First-principles data

crystal & system & method & remark & result \\
\hline
amorphous Si₃N₄ with 4.3×10¹⁴ cm⁻² NH₂ and 4.3×10¹⁴ cm⁻² NH & reaction Hf(NEtMe)4 → HfC12H32N4* (in which the surface's N-Si bond parts; Hf(NEtMe)4 = tetrakis(ethylmethylamido)hafnium), cell footprint 2.33 nm² & r²SCAN+rVV10 & one patch of a glass that a learned potential made; other bonds change too; the slab has a lower form & dTS(N–Si) of the bond formed in the reaction 2.49 Å; dTS(N–Si) of the bond cleaved in the reaction 2.32 Å; TS imaginary frequency (lower bound) 225 cm^-1 \\
adsorbate-free Si(001)-(2×1) & reaction NH3(g) → NH2* + H* (dissociative adsorption) at the two atoms of one dimer (bare Si and bare Si), cell cross-section 2.36 nm² parallel to the surface & r²SCAN+rVV10 & - & d(N–Si) at the TS (bond formed) 1.84 Å; d(H–Si) at the TS (bond formed) 1.79 Å; TS bond length of the N–H bond that is cleaved 1.44 Å; lower limit of the transition-state imaginary frequency 1383 cm^-1 \\